With rVV10, we obtain for ordered HgSe₀.₅Te₀.₅ (R3m, No. 160) (remark: without LO-TO splitting) a top optical phonon of 110 cm-1.
With LDA, we obtain for SbI₃Br₂Cl₆ (P1̄, No. 2) (under an applied pressure of 6 GPa) a lowest optical phonon at the zone centre (negative if imaginary) of 62.75 cm⁻¹.
With GGA-PBEsol, we obtain for ordered Ti₀.₅Zr₀.₅ (Pmma, No. 51) a density of states within about 0.2 eV of the Fermi level of 1.204 states/eV per atom, a Drude plasma energy (mean over directions) of 3.866 eV and a resistivity times mean free path, ρλ (mean over directions) of 12.46 10⁻¹⁶ Ω m².
Calculations on Ta₃HfW₂ (P4/mmm, No. 123) with PET-OMat-S (machine-learned potential) yield an elastic constant C44 of 46.06 GPa, a Poisson's ratio (Hill average) of 0.371, a longitudinal speed of sound in a polycrystal of 3.882 km/s, a transverse speed of sound in a polycrystal of 1.760 km/s and an elastic Debye temperature of 225.0 K.
Calculations on KLaIn2Br6 (R3) (on the lattice of KYIn2Br6) with GGA-PBEsol yield a lowest optical phonon at the zone centre (negative if imaginary) of 29.10 cm⁻¹, a mean electronic relative permittivity of 4.006, a long-wavelength refractive index (mean over directions) of 2.002 and a birefringence (extraordinary less ordinary index) of -0.049.
With GGA-PBEsol, we obtain for Mn₂Co₃In (Cmmm, No. 65) a bulk modulus of 196 GPa.
Calculations on mercury(II) oxide (R3m, No. 160) with HSE yield an energy of formation of -0.12 eV/atom. When HgO (red, Pnma) is measured, the formation enthalpy is -90.79 kJ/mol, or -0.4705 eV/atom (single crystal, 298.15 K).
With SevenNet-0 (machine-learned potential), we obtain for La4YSi2O12 (Cm) (remark: doubtful: the cell and its end members may not have kept one structure) an energy of mixing from Y5Si2O12 and La5Si2O12 in the C2/m structure of 3.842 meV/atom.